We ran DFT-r2SCAN on OsGe (space group P213) and found that its maximum directional lattice thermal conductivity at 300 K from the Boltzmann transport equation with r2SCAN is 9.03 W/(m K).
When orthorhombic RbGe3As3 (space group Pnma, no. 62) is calculated with DFT-r2SCAN, the maximum directional lattice thermal conductivity at 300 K from the Boltzmann transport equation with r2SCAN is 4.54 W/(m K).
When orthorhombic ordered Ge0.125Si0.875O2 (space group Immm, no. 71) is calculated with DFT-r2SCAN, the maximum directional lattice thermal conductivity at 300 K from the Boltzmann transport equation with r2SCAN is 49.92 W/(m K).
We ran DFT-r2SCAN on tetragonal ZnNd2BaS5 (space group I4/mcm, no. 140) and found that its maximum directional lattice thermal conductivity at 300 K from the Boltzmann transport equation with r2SCAN is 1.43 W/(m K).
When monoclinic Sc3LaTe6 (space group C2, no. 5) (temperature: 300) is calculated with DFT-r2SCAN, the maximum directional lattice thermal conductivity at 300 K from the Boltzmann transport equation with r2SCAN is 1.93 W/(m K), the average lattice thermal conductivity κL at 300 K without isotope scattering (Boltzmann transport equation, r2SCAN) is 1.61 W/(m K), the fractional four-phonon contribution to the inverse lifetime of heat-carrying phonons at 300 K from Boltzmann transport theory at the r2SCAN level is 10.1 %, the Λ50 at 300 K (phonon BTE, r2SCAN) is 35.5 nm, the lattice thermal conductivity along the a axis at 300 K from the Boltzmann transport equation with r2SCAN is 1.91 W/(m K) and the r2SCAN lattice thermal conductivity κL in the b direction at 300 K from the phonon Boltzmann equation is 1.05 W/(m K).
We ran DFT-r2SCAN on tetragonal SnBe2GeAs4 (space group I-4, no. 82) and found that its maximum directional lattice thermal conductivity at 300 K from the Boltzmann transport equation with r2SCAN is 31.72 W/(m K).
When α-strontium metasilicate is calculated with DFT-r2SCAN, the maximum directional lattice thermal conductivity at 300 K from the Boltzmann transport equation with r2SCAN is 3.71 W/(m K).
We ran r2SCAN+rVV10 on hexagonal lead disulfide (space group P63mc, no. 186) and found that its maximum directional lattice thermal conductivity at 300 K from the Boltzmann transport equation with r2SCAN is 5.43 W/(m K).